Computed values

Task: estimate the PBEsol result for the band of the Si-H stretch of SiH bonded to three Si (2 modes per cell) at the reacting site before the step SiH2Cl2(g) → SiHCl2* + H* (at two bonded surface atoms (bare Si and bare Si)) on otherwise hydrogen-covered silicon (110) face (1.3 nm² cell).
Answer: average length of the bonds undergoing the stretching vibration 1.510 Å

Task: estimate the r²SCAN+rVV10 result for the band of the Mo-O stretch of O bonded to Mo (one mode per cell) at the reacting site after the step O-H* + MoOCl4 → O-MoOCl3* + HCl on hydroxylated α-cristobalite SiO2(101) (single silanols, 4.9 OH/nm²) (1.6 nm² cell) (remark: the product may have lower forms).
Answer: average length of the bonds undergoing the stretching vibration 1.652 Å and bond-parallel Cartesian force constant k_∥ between the two bonded atoms 55.6 eV/Å²

Q: What does PBEsol give for the band of the C-H stretch of CH3 bonded to N (the 2nd highest in wavenumber of 3 such; one mode per cell) at the reacting site after the step Hf(NEtMe)4 → Hf(NEtMe)3* + NEtMe* on bare β-Si3N4(0001) (1.5 nm² cell) (remark: the product may have lower forms)?
A: The average length of the bonds undergoing the stretching vibration is 1.119 Å.